Simulation summary

## surface reaction Ni(CH2CHCH2)* + H* → Ni* + CH3CHCH2* on the Al-terminated Ni2Al3(10-11) surface
rev-vdW-DF2 results
remark: the surface itself rearranges; the saddle is only one stage's, and another may be higher; DFT didn't follow the whole path
stretched Ni-C bond length in the TS geometry (bond breaking): 3.21 Å
C-H bond length in the transition state (forming bond): 1.10 Å
ν‡ (magnitude of the imaginary frequency, fixed slab): 19 cm-1
ZPE correction to the forward barrier: 0.10 eV